DFT results

## Ag5Sn [C2]
r²SCAN results
CIELAB lightness L*: 89
CIE a*: 1
CIELAB b*: 1
chroma in the CIE L*a*b* colour space: 2

## Ti3PN [Cmcm]
r²SCAN results
CIELAB lightness L*: 79
CIE a*: 0.00
CIELAB b*: 6
chroma in the CIE L*a*b* colour space: 6

## ZnAuO2 [R-3m]
r²SCAN results
CIELAB lightness L*: 54
CIE a*: 39
CIELAB b*: 28
chroma in the CIE L*a*b* colour space: 48

## Ca2MgRh5Si2 [P4/mbm]
r²SCAN results
CIELAB lightness L*: 79
CIE a*: -1
CIELAB b*: 7
chroma in the CIE L*a*b* colour space: 7

## LaPtAl4 [Cmcm]
r²SCAN results
CIELAB lightness L*: 80
CIE a*: 2
CIELAB b*: 1
chroma in the CIE L*a*b* colour space: 2

## NbVRh [Imma]
r²SCAN results
CIELAB lightness L*: 83
CIE a*: -1
CIELAB b*: 2
chroma in the CIE L*a*b* colour space: 2

## Ti4FeIr [P4/mmm]
r²SCAN results
CIELAB lightness L*: 81
CIE a*: -1
CIELAB b*: 3
chroma in the CIE L*a*b* colour space: 3

## LaYSe2 [R-3m]
r2SCAN+rVV10 results
CIELAB lightness L*: 69
CIE a*: 0.00
CIELAB b*: 32
chroma in the CIE L*a*b* colour space: 32